gas-phase dissociation CoEt(CO)4⁻ (rearranged) → Co(CO)4 + C2H5⁻ by ωB97M-V//ωB97X-D3(BJ) (remark: not checked against measurements; the double hybrid and the other functionals disagree) -> dissociation energy at 0 K 2.72 eV
the gas-phase dissociation Zr(OMe)4(NCMe)⁻ (rearranged) → Zr(OMe)4⁻ + MeCN, NCMe: acetonitrile by ωB97M-V//ωB97X-D3(BJ) (remark: not checked against measurements; the ion may have a lower form) -> dissociation energy at 0 K 1.03 eV
gas-phase dissociation LaCl2(NEt2)⁻ → LaCl2⁻ + NEt2 by ωB97M-V//ωB97X-D3(BJ) (remark: not checked against measurements) -> dissociation energy at 0 K 3.37 eV
the gas-phase dissociation Cr(CO)4(NH3)⁺ → Cr(CO)3(NH3) + CO⁺ by ωB97M-V//ωB97X-D3(BJ) (remark: not checked against measurements; far from the other functionals; the double hybrid and the other functionals disagree; a ground state's spin is unsure) -> dissociation energy at 0 K 9.18 eV
the gas-phase dissociation VCp(OH)⁻ → VCp⁻ + OH by ωB97M-V//ωB97X-D3(BJ) (remark: not checked against measurements; a ground state's spin is unsure; the ion is at best metastable) -> dissociation energy at 0 K 4.80 eV
gas-phase dissociation RhCp(NCMe)⁺ (rearranged) → Rh(NCMe) + Cp⁺, NCMe: acetonitrile by ωB97M-V//ωB97X-D3(BJ) (remark: not checked against measurements) -> dissociation energy at 0 K 5.79 eV
the gas-phase dissociation TeMe(NHtBu)⁺ → Te(NHtBu)⁺ + CH3 by ωB97M-V//ωB97X-D3(BJ) (remark: not checked against measurements; a ground state's spin is unsure; spin-contaminated; the ion is at best metastable) -> dissociation energy at 0 K 2.50 eV
gas-phase dissociation Hf(SiH3)(NMe2)3⁺ → Hf(SiH3)(NMe2)2 + NMe2⁺ (rearranged) by ωB97M-V//ωB97X-D3(BJ) (remark: not checked against measurements) -> dissociation energy at 0 K 2.65 eV
gas-phase dissociation SbH(NEtMe)2⁻ → SbH(NEtMe) + NEtMe⁻ by ωB97M-V//ωB97X-D3(BJ) (remark: not checked against measurements; the ion is at best metastable) -> dissociation energy at 0 K 1.55 eV
the gas-phase dissociation YCl2(NHtBu)⁺ (rearranged) → YCl(NHtBu) + Cl⁺ by ωB97M-V//ωB97X-D3(BJ) (remark: not checked against measurements) -> dissociation energy at 0 K 10.43 eV
the gas-phase dissociation AlCl2(NiPr2)⁺ → AlCl2 + NiPr2⁺ (rearranged) by ωB97M-V//ωB97X-D3(BJ) (remark: not checked against measurements) -> dissociation energy at 0 K 0.78 eV
gas-phase dissociation Co(vtms)(CO)(NO)⁻ → Co(CO)(NO)⁻ + SiMe3(vinyl), vtms: vinyltrimethylsilane by ωB97M-V//ωB97X-D3(BJ) (remark: not checked against measurements; the double hybrid and the other functionals disagree; spin-contaminated) -> dissociation energy at 0 K 0.95 eV
gas-phase dissociation Ti(GeH3)(NMe2)3⁻ → Ti(NMe2)3 + GeH3⁻ by ωB97M-V//ωB97X-D3(BJ) (remark: not checked against measurements) -> dissociation energy at 0 K 1.75 eV
gas-phase dissociation MgCp(SiMe3)⁺ → Mg(SiMe3) + Cp⁺ by ωB97M-V//ωB97X-D3(BJ) (remark: not checked against measurements) -> dissociation energy at 0 K 4.64 eV
loss of neutral SiF$_2$ from SiF$_2$(NiPr$_2$)⁺ in the gas phase, leaving rearranged NiPr$_2$⁺ by ωB97M-V//ωB97X-D3(BJ) (remark: not checked against measurements; the ion is at best metastable) -> dissociation energy at 0 K -0.17 eV
gas-phase dissociation SbCl2(NEt2)⁺ → SbCl(NEt2) + Cl⁺ by ωB97M-V//ωB97X-D3(BJ) (remark: not checked against measurements; the ion is at best metastable) -> dissociation energy at 0 K 8.52 eV